Simulation summary

Formula & System & Method & Remark & IR band intensity per simulation cell (electric field along the surface normal) [km/mol] \\
\hline
α-cristobalite SiO2(101) with 4.9 single silanols per nm² & band of the O-H stretch of weakly hydrogen-bonded OH bonded to Si (one mode per cell) at the reacting site after the step O-H* + Ru(EtCp)(dmpd) → O-Ru(dmpd)* + EtCpH (dmpd = 2,4-dimethylpentadienyl), 1.6 nm² cell & r²SCAN+rVV10 & not checked against measurements; the product may have lower forms & 220 \\